a-InGaZnO4 (cooling rate 3 K/ps), O atom (bonded to 2 In and 2 Zn; 3.67 Å from the defect) at an O vacancy holding one H (charge -1; as H on metal; the missing O was bonded to 3 In; nearest metals In at 1.6 Å, In at 2.1 Å, In at 2.2 Å, Ga at 2.9 Å and Ga at 3.5 Å)
functional: HSE06 on r2SCAN geometries
remark: such values missed their lab check; a learned potential made the glass; metals trap two of the electrons, and in HSE06 such forms are almost never as stable as charge +1; the sign means little, as η is near 1
¹⁷O C_Q: 1.75 MHz